Formula, Symmetry, Case, Functional, Result
GaTi3C, Cmcm, -0.8% uniaxial strain along [001], HSE06 hybrid DFT, "density of states within about 0.2 eV of the Fermi level 0.456 states/eV per atom; energy relative to the unstrained cell 0.916 meV/atom; uniaxial stress, positive in tension -2.654 GPa"
Fe5Hf, F-43m, -, OFR2, density of states within about 0.2 eV of the Fermi level 0.592 states/eV per atom; spin polarisation near the Fermi level -14.52 %; largest spin moment on one atom 2.946 μB